First-principles data

gallium aluminum indium phosphide (Ga2Al4InP7) (Cm) / PET-OMat-S (machine-learned potential) / longitudinal speed of sound in a polycrystal 6.544 km/s / transverse speed of sound in a polycrystal 3.753 km/s / elastic Debye temperature 445.8 K
AlN (F-43m) / GGA-PBEsol / longitudinal speed of sound in a polycrystal 10.56 km/s / transverse speed of sound in a polycrystal 6.072 km/s / elastic Debye temperature 917.2 K [observed: AlN (P63mc): transverse speed of sound = 6360 m/s, or 6.36 km/s; AlN (wurtzite, P63mc): longitudinal speed of sound = 11354 m/s, Debye temperature = 950 K (0 K, calorimetric)]
scandium gallium zirconium nitride (Sc2GaZr3N6) (C2/m) / GGA-PBEsol / longitudinal speed of sound in a polycrystal 8.304 km/s / transverse speed of sound in a polycrystal 4.914 km/s / elastic Debye temperature 722.0 K
Na2YScSe3S (Pm) / HSE06 hybrid DFT / longitudinal speed of sound in a polycrystal 4.605 km/s / transverse speed of sound in a polycrystal 2.722 km/s / elastic Debye temperature 312.9 K
intermetallic ZrRuFeSn (F-43m) / MACE-MPA-0 (machine-learned potential) / longitudinal speed of sound in a polycrystal 5.599 km/s / transverse speed of sound in a polycrystal 3.030 km/s / elastic Debye temperature 397.7 K
palladium antimonide (Pd7Sb) (Fm-3m) / GFN1-xTB (tight binding) / longitudinal speed of sound in a polycrystal 3.934 km/s / transverse speed of sound in a polycrystal 1.278 km/s / elastic Debye temperature 175.7 K
ordered Zr2Se0.75S0.25 (Imm2) / GGA-PBEsol / longitudinal speed of sound in a polycrystal 5.468 km/s / transverse speed of sound in a polycrystal 3.002 km/s / elastic Debye temperature 362.4 K
IrRhZnGa (F-43m) / PET-MAD-S 1.6 (machine-learned potential) / longitudinal speed of sound in a polycrystal 4.947 km/s / transverse speed of sound in a polycrystal 2.688 km/s / elastic Debye temperature 375.1 K